First-principles data

## H2O adsorbed on the Hf/N termination of HfN(100)
detailed balance with unit sticking on RPBE//rev-vdW-DF2 results
remark: the same calculation in rev-vdW-DF2 missed its lab check on binding energies
log10 of the desorption rate constant in s⁻¹ (200 °C): 11.8
log10 of the desorption rate constant in s⁻¹ (300 °C): 12.3
log10 of the desorption rate constant in s⁻¹ (400 °C): 12.6

## F adatom on the Al-terminated (100) surface of NiAl
detailed balance with unit sticking on rev-vdW-DF2 results
remark: this method missed its lab check on binding energies
log10 of the desorption rate constant in s⁻¹ (200 °C): -49.4
log10 of the desorption rate constant in s⁻¹ (300 °C): -38.3
log10 of the desorption rate constant in s⁻¹ (400 °C): -30.5

## Rh(CH2CHCH2)(CO)2 on Rh(100)
detailed balance with unit sticking on r2SCAN+rVV10//rev-vdW-DF2 results
remark: the same calculation in rev-vdW-DF2 missed its lab check on binding energies
log10 of the desorption rate constant in s⁻¹ (200 °C): -27.6
log10 of the desorption rate constant in s⁻¹ (300 °C): -19.5
log10 of the desorption rate constant in s⁻¹ (400 °C): -13.9

## Al(C2H5)2Cl at Al-terminated ZrAl3(110) (D0₂₃ phase)
detailed balance with unit sticking on optB88-vdW//rev-vdW-DF2 results
remark: the same calculation in rev-vdW-DF2 missed its lab check on binding energies; some starts fell apart, so it may be short-lived
log10 of the desorption rate constant in s⁻¹ (200 °C): 1.1
log10 of the desorption rate constant in s⁻¹ (300 °C): 4.0
log10 of the desorption rate constant in s⁻¹ (400 °C): 6.0